DFT results

DFT-LDA run on Cu2HgBr3I in P1 (remark: doubtful: it includes the strain energy of another functional's geometry) finished: formation energy per atom = -0.52 eV/atom
HSE06 hybrid DFT run on K2CuBi in Cmcm finished: formation energy per atom = -0.32 eV/atom
TM run on Na2YKI5Br in P1 (remark: doubtful: it includes the strain energy of another functional's geometry) finished: formation energy per atom = -1.64 eV/atom
DFT-LDA run on MgMoRh2 in P4/mmm finished: formation energy per atom = -0.33 eV/atom
r2SCAN meta-GGA run on NiSnTe2 in R-3m finished: formation energy per atom = -0.08 eV/atom
DFT (PBEsol) run on K2Na2SiCN4 in Cm finished: formation energy per atom = -0.25 eV/atom
vdW-DF3-opt1 run on Zr3Hf2NbN6 in P3m1 (remark: doubtful: it includes the strain energy of another functional's geometry) finished: formation energy per atom = -1.91 eV/atom
r2SCAN meta-GGA run on FrCsAgAlCl6 in F-43m finished: formation energy per atom = -1.80 eV/atom